Simulation summary

When amorphous silicon aluminum lanthanum boron oxynitride (Al/(Si+Al+La+B) = 0.26, La/(Si+Al+La+B) = 0.14, B/(Si+Al+La+B) = 0.06, N/(N+O) = 0.45) is calculated with r2SCAN+rVV10 (remark: a learned potential made the glass), the average Born effective charge of Al is 2.75 e, the average Born effective charge of B is 2.01 e, the average Born effective charge of La is 3.97 e, the average Born effective charge of N is -2.31 e, the average Born effective charge of O is -2.00 e and the average Born effective charge of Si is 3.17 e.

We ran r2SCAN+rVV10 on amorphous Zn₀.₆₉Sn₀.₂₄Al₀.₀₇O₁.₂₈ (remark: a learned potential made the glass) and found that its average Born effective charge of Al is 2.81 e, its average Born effective charge of O is -2.05 e, its average Born effective charge of Sn is 3.93 e and its average Born effective charge of Zn is 2.14 e.

When amorphous As₀.₄₃Se₀.₅₇ is calculated with r2SCAN+rVV10 (remark: a learned potential made the glass), the average Born effective charge of As is 1.58 e and the average Born effective charge of Se is -1.20 e.

We ran r2SCAN+rVV10 on amorphous Si55Ge19Nb15Ga11 oxide (remark: a learned potential made the glass) and found that its average Born effective charge of Ga is 2.73 e, its average Born effective charge of Ge is 3.36 e, its average Born effective charge of Nb is 4.79 e, its average Born effective charge of O is -1.74 e and its average Born effective charge of Si is 3.39 e.